Computed values

r2SCAN gives an isolated 1.96 nm thick (0001) slab of ditantalum nitride (Ta₂N) (#164) (12 atomic planes, Ta termination top and bottom, bulk-truncated d12(Ta–N) = 1.26 Å, 300 K, I ∥ [11̄00]) (remark: not checked against measurements) a ballistic conductance per width G/W at -0.2 eV relative to the Fermi level of 12.8 G₀/nm, a ballistic conductance per width G/W at -0.1 eV relative to the Fermi level of 14.1 G₀/nm, a ballistic conductance per width G/W at +0.1 eV relative to the Fermi level of 14.4 G₀/nm and a ballistic conductance per width G/W at +0.2 eV relative to the Fermi level of 14.7 G₀/nm.
DD-PBE0 on HSE06 geometries predicts that a W_Hf-La_Hf pair in m-hafnium oxide (charge 0, spin 1/2, about C1 symmetry, nucleus: O with 1 W at 1.94 Å and 2 Hf at 2.16 to 2.17 Å, 1.94 Å from the atom with the most spin) has an a_iso(¹⁷O) of 2.84 MHz, a ¹⁷O anisotropic hfi parameter (A∥ − a)/2 of -5.63 MHz, a ¹⁷O NQCC of -2.82 MHz and a net unpaired spin inside the atomic Voronoi polyhedron of 0.034 electrons.